Computed values

Calculations on gaseous BeF2 (name: beryllium difluoride) with ωB97X-D3(BJ) yield a Be-F distance (center to ligand) of 1.386 Å and a F-Be-F angle of 180 degrees.